At the SevenNet-l3i5 (machine-learned potential) level, CrNY₂ (R-3m) ((0001) biaxial strain, ε∥ = +3%, ε⊥ = 0) (remark: without LO-TO splitting) shows a highest phonon wavenumber at q = 0 (without LO–TO splitting) of 244 1/cm. According to r2SCAN, HgAsOSe (C2) (remark: doubtful: it relaxed to a cell whose proportions differ from the given one's by over 8%; without LO-TO splitting) has a highest phonon wavenumber at q = 0 (without LO–TO splitting) of 673 1/cm. According to PBEsol, AuSn₂ (R-3m) (remark: without LO-TO splitting) has a highest phonon wavenumber at q = 0 (without LO–TO splitting) of 110 1/cm. At the PBEsol level, ordered Mg₀.₅Cd₀.₅S₀.₅Se₀.₅ (R3m) (remark: without LO-TO splitting) shows a highest phonon wavenumber at q = 0 (without LO–TO splitting) of 309 1/cm.